α-Al₂O₃, Si_Al-Ca_Al associate, charge -1, spin 1/2, about C1 symmetry, nucleus: O with 3 Al at 1.79 to 1.91 Å, 2.3 Å from the atom with the most spin by DFT-HSE06 (remark: this charge is never the stable one) → ¹⁷O Fermi contact term -86.8 MHz, anisotropic part b of the ¹⁷O hyperfine interaction (A∥ = a_iso + 2b) -10.7 MHz, oxygen-17 quadrupole coupling constant (QCC) 2.29 MHz, asymmetry parameter of the electric-field-gradient (EFG) tensor 0.54, net unpaired spin inside the atomic Voronoi polyhedron 0.078 electrons, atomic s spin population ρs (PAW sphere) 0.009 electrons
HfO2 in Pca21, Zr on Hf's site next to interstitial O, charge +1, spin 1/2, about C1 symmetry, nucleus: O with 3 Hf at 2.06 to 2.15 Å, 2.54 Å from the atom with the most spin by r2SCAN on HSE06 geometries (remark: this charge is never the stable one; the electron may be partly the host's own; in a test radical the isotropic part was over 25% off the all-electron value) → ¹⁷O Fermi contact term -10.7 MHz, anisotropic part b of the ¹⁷O hyperfine interaction (A∥ = a_iso + 2b) -7.95 MHz